hydrogenated amorphous silicon carbide (SiC:H) with 42% H (modelled as Si40C44H60), reaction Si-H + HF → Si-F + H2 of one molecule with one Si-H bond, at one 1.49 Å bond picked as typical, with the attacked Si bonded to 2 H and 2 C, and the leaving H to 1 Si by r²SCAN on r²SCAN+rVV10 geometries (remark: not checked against measurements; the glass is a bond-switching model) => energy of the unreacted molecule adjacent to the bond vs. the isolated molecule and guest-free glass -0.27 eV
porous OSG (SiCOH) with CH3/Si = 2/3 (Si₂₇C₁₈O₄₅H₅₄ cell), reaction Si-O + HCl → Si-Cl + H-O of one molecule with one Si-O bond, one site picked for a low-lying TS, d(Si–O) = 1.64 Å, ∠Si–O–Si = 133°, attacked Si bound to 3 O + 1 C, leaving O to 2 Si by PBE0-D3(BJ) on r²SCAN+rVV10 geometries (remark: not checked against measurements; the glass is a bond-switching model) => energy of the unreacted molecule adjacent to the bond vs. the isolated molecule and guest-free glass -0.41 eV
a-InGaZnO₄, reaction Ga-O + H2 → Ga-H + H-O of one molecule with one Ga-O bond, one typical site, d(Ga–O) = 2.01 Å, ∠Ga–O–X = 89°, 106° and 126° to this bond, attacked Ga coordination 5 O, leaving O coordination 2 Ga + 2 Zn by PBE0-D3(BJ) on r²SCAN+rVV10 geometries (remark: not checked against measurements; a learned potential made the glass; other bonds change too; the search is unsure in glasses with a metal) => energy of the unreacted molecule adjacent to the bond vs. the isolated molecule and guest-free glass 1.81 eV
a-In₂O₃, reaction In-O + H2O → In-OH + H-O of one molecule with one In-O bond, one scissile bond of 2.07 Å chosen for a low-energy transition state and product, 5 O around the attacked In, 3 In around the leaving O at 90° and 143° to the scissile bond by r²SCAN on r²SCAN+rVV10 geometries (remark: not checked against measurements; a learned potential made the glass; other bonds change too; the search is unsure in glasses with a metal) => energy of the unreacted molecule adjacent to the bond vs. the isolated molecule and guest-free glass 0.41 eV
a-Si₂N₂O, reaction Si-O + HF → Si-F + H-O of one molecule with one Si-O bond, one typical bond, r = 1.61 Å, θ(Si–O–Si) = 122°, nearest neighbors of attacked Si: 3 O and 1 N, of leaving O: 2 Si by PBE0-D3(BJ) on r²SCAN+rVV10 geometries (remark: not checked against measurements; a learned potential made the glass) => energy of the unreacted molecule adjacent to the bond vs. the isolated molecule and guest-free glass -0.24 eV
a-HfSiO₄, reaction Hf-O + HCl → Hf-Cl + H-O of one molecule with one Hf-O bond, for a single site chosen for its low-energy transition state, bond length 1.99 Å, the Hf under attack bound to 5 O and the departing O to 1 Si and 1 Hf at 109° to that bond by r²SCAN+rVV10 (remark: not checked against measurements; a learned potential made the glass; the search is unsure in glasses with a metal) => energy of the unreacted molecule adjacent to the bond vs. the isolated molecule and guest-free glass -0.53 eV
FSG (SiOF) with 7 at.% F (modeled as Si₃₆F₈O₆₈), reaction Si-O + NH3 → Si-NH2 + H-O of one molecule with one Si-O bond, site selected as typical, Si–O distance 1.62 Å, first shell of 4 O for the attacked Si and 2 Si for the leaving O, Si–O–Si = 141° by r²SCAN+rVV10 (remark: not checked against measurements; the glass is a bond-switching model) => energy of the unreacted molecule adjacent to the bond vs. the isolated molecule and guest-free glass -0.47 eV
hydrogenated amorphous silicon, with 10% H (modelled as H12Si108), reaction Si-Si + NH3 → Si-NH2 + H-Si of one molecule with one Si-Si bond, at one 2.36 Å bond picked as typical, with the attacked Si bonded to 4 Si, and the leaving Si to 4 Si at angles of 88°, 102° and 111° to the bond by rev-vdW-DF2 on r²SCAN+rVV10 geometries (remark: not checked against measurements; a learned potential made the glass; other bonds change too; some cells of the glass have a lower form) => energy of the unreacted molecule adjacent to the bond vs. the isolated molecule and guest-free glass 1.24 eV
a-SrTiO₃, reaction Ti-O + H2O → Ti-OH + H-O of one molecule with one Ti-O bond, one typical site, d(Ti–O) = 1.78 Å, ∠Ti–O–X = 99°, 108° and 133° to this bond, attacked Ti coordination 4 O, leaving O coordination 1 Ti + 3 Sr by PBE0-D3(BJ) on r²SCAN+rVV10 geometries (remark: not checked against measurements; a learned potential made the glass; other bonds change too; the search is unsure in glasses with a metal) => energy of the unreacted molecule adjacent to the bond vs. the isolated molecule and guest-free glass -0.68 eV
hydrogenated amorphous silicon carbonitride (SiCN:H) with 39% H (modelled as Si36N22C28H54), reaction Si-C + HCl → Si-Cl + H-C of one molecule with one Si-C bond, at one 1.87 Å bond picked as typical, with the attacked Si bonded to 1 N and 3 C, and the leaving C to 2 H and 2 Si at angles of 105°, 113° and 117° to the bond by PBE0-D3(BJ) on r²SCAN+rVV10 geometries (remark: not checked against measurements; the glass is a bond-switching model) => energy of the unreacted molecule adjacent to the bond vs. the isolated molecule and guest-free glass -0.37 eV
amorphous Si4O5N2, reaction Si-O + HF → Si-F + H-O of one molecule with one Si-O bond, at one 1.64 Å bond picked for a low transition state, with the attacked Si bonded to 3 O and 1 N, and the leaving O to 2 Si at an angle of 94° to the bond by rev-vdW-DF2 on r²SCAN+rVV10 geometries (remark: not checked against measurements; a learned potential made the glass) => energy of the unreacted molecule adjacent to the bond vs. the isolated molecule and guest-free glass -0.46 eV
a-SiN:H with 20 at.% H (Si₄₄N₆₂H₂₆ model), reaction Si-N + HF → Si-F + H-N of one molecule with one Si-N bond, one representative bond, d(Si–N) = 1.8 Å, forming ∠Si–N–Si = 113° and 140°, attacked Si bound to 4 N, leaving N to 3 Si by rev-vdW-DF2 on r²SCAN+rVV10 geometries (remark: not checked against measurements; the glass is a bond-switching model) => energy of the unreacted molecule adjacent to the bond vs. the isolated molecule and guest-free glass -0.13 eV
a-ZrO₂, reaction Zr-O + H2 → Zr-H + H-O of one molecule with one Zr-O bond, one representative bond, d(Zr–O) = 2.13 Å, forming ∠Zr–O–Zr = 110° and 143°, attacked Zr bound to 6 O, leaving O to 3 Zr by PBE0-D3(BJ) on r²SCAN+rVV10 geometries (remark: not checked against measurements; a learned potential made the glass; other bonds change too; the search is unsure in glasses with a metal) => energy of the unreacted molecule adjacent to the bond vs. the isolated molecule and guest-free glass 1.43 eV
a-Y₂Si₂O₇, reaction Y-O + H2O → Y-OH + H-O of one molecule with one Y-O bond, at one 2.26 Å bond picked for a low product, with the attacked Y bonded to 8 O, and the leaving O to 1 Si and 2 Y at angles of 98° and 141° to the bond by PBE0-D3(BJ) on r²SCAN+rVV10 geometries (remark: not checked against measurements; a learned potential made the glass; other bonds change too; the search is unsure in glasses with a metal) => energy of the unreacted molecule adjacent to the bond vs. the isolated molecule and guest-free glass -1.63 eV
silicon-rich hydrogenated amorphous silicon nitride (SiN:H) with 13% H (modelled as Si52N56H16), reaction Si-H + HF → Si-F + H2 of one molecule with one Si-H bond, at one 1.48 Å bond picked as typical, with the attacked Si bonded to 1 H and 3 N, and the leaving H to 1 Si by r²SCAN on r²SCAN+rVV10 geometries (remark: not checked against measurements; the glass is a bond-switching model) => energy of the unreacted molecule adjacent to the bond vs. the isolated molecule and guest-free glass -0.32 eV
BSG oxide with a 4:15 B-to-Si atomic ratio (simulation cell Si₃₀B₈O₇₂), reaction Si-O + HF → Si-F + H-O of one molecule with one Si-O bond, site selected as typical, Si–O distance 1.63 Å, first shell of 4 O for the attacked Si and 2 Si for the leaving O, Si–O–Si = 126° by r²SCAN+rVV10 (remark: not checked against measurements; the glass is a bond-switching model) => energy of the unreacted molecule adjacent to the bond vs. the isolated molecule and guest-free glass -0.38 eV
a-MgSiO₃, reaction Si-O + H2O → Si-OH + H-O of one molecule with one Si-O bond, site selected as typical, Si–O distance 1.62 Å, first shell of 4 O for the attacked Si and 2 Si for the leaving O, Si–O–Si = 122° by rev-vdW-DF2 on r²SCAN+rVV10 geometries (remark: not checked against measurements; a learned potential made the glass; other bonds change too; the search is unsure in glasses with a metal) => energy of the unreacted molecule adjacent to the bond vs. the isolated molecule and guest-free glass -0.72 eV
low-density SiO₂ glass, reaction Si-O + H2O → Si-OH + H-O of one molecule with one Si-O bond, local geometry of one site picked for low-energy transition and final states: 1.63 Å bond from the attacked Si (4 O ligands) to the leaving O (bound to 2 Si, 160° apart) by r²SCAN+rVV10 (remark: not checked against measurements; the glass is a bond-switching model) => energy of the unreacted molecule adjacent to the bond vs. the isolated molecule and guest-free glass -0.56 eV
SiOCN glass (H atomic fraction 11%, model stoichiometry Si₄₀O₄₀N₁₈C₁₀H₁₄), reaction Si-O + H2O → Si-OH + H-O of one molecule with one Si-O bond, one site picked for a low-lying TS, d(Si–O) = 1.65 Å, ∠Si–O–Si = 134°, attacked Si bound to 2 O + 2 N, leaving O to 2 Si by rev-vdW-DF2 on r²SCAN+rVV10 geometries (remark: not checked against measurements; the glass is a bond-switching model) => energy of the unreacted molecule adjacent to the bond vs. the isolated molecule and guest-free glass -0.61 eV
SiBCN glass (H atomic fraction 8%, model stoichiometry Si₂₈B₂₄N₅₄C₈H₁₀), reaction Si-C + H2 → Si-H + H-C of one molecule with one Si-C bond, a single typical 1.9 Å bond between the attacked Si (bound to 2 N, 2 C) and the leaving C (bound to 2 B, 2 Si, angles to the bond 95°, 115°, 130°) by r²SCAN on r²SCAN+rVV10 geometries (remark: not checked against measurements; the glass is a bond-switching model; this glass's gap and easiest reactions may be those of defects) => energy of the unreacted molecule adjacent to the bond vs. the isolated molecule and guest-free glass 2.21 eV
a-HfO₂, reaction Hf-O + NH3 → Hf-NH2 + H-O of one molecule with one Hf-O bond, local geometry of one site picked for low-energy transition and final states: 1.92 Å bond from the attacked Hf (7 O ligands) to the leaving O (bound to 2 Hf, 113° apart) by rev-vdW-DF2 on r²SCAN+rVV10 geometries (remark: not checked against measurements; a learned potential made the glass; other bonds change too; the search is unsure in glasses with a metal) => energy of the unreacted molecule adjacent to the bond vs. the isolated molecule and guest-free glass -0.46 eV
organosilicate glass (SiCOH) with CH2 as a quarter of its bridges (modelled as Si32C16O48H32), reaction Si-O + HBr → Si-Br + H-O of one molecule with one Si-O bond, at one 1.62 Å bond picked for a low product, with the attacked Si bonded to 4 O, and the leaving O to 2 Si at an angle of 131° to the bond by rev-vdW-DF2 on r²SCAN+rVV10 geometries (remark: not checked against measurements; the glass is a bond-switching model) => energy of the unreacted molecule adjacent to the bond vs. the isolated molecule and guest-free glass -0.43 eV
hydrogen-containing amorphous carbon (36 at.% H, cell formula C₉₆H₅₄), reaction C=C + HF → C(F)-CH of one molecule with one C=C bond, at one 1.35 Å bond picked for a low transition state, with the attacked C bonded to 3 C, and the double bond's other C to 3 C at angles of 109° and 115° to the bond by r²SCAN+rVV10 (remark: not checked against measurements; the glass is a bond-switching model) => energy of the unreacted molecule adjacent to the bond vs. the isolated molecule and guest-free glass -0.45 eV
OSG (SiCOH) with one methyl group per Si atom (modeled as Si₂₂C₂₂O₃₃H₆₆), reaction Si-CH3 + HCl → Si-Cl + CH4 of one molecule with one Si-CH3 bond, attack at the Si of one SiO3C1 unit, 1.84 Å bond picked for low saddle-point energy, leaving C attached to 3 H and 1 Si at 111°, 111° and 112° to this bond by r²SCAN+rVV10 (remark: not checked against measurements; the glass is a bond-switching model) => energy of the unreacted molecule adjacent to the bond vs. the isolated molecule and guest-free glass -0.49 eV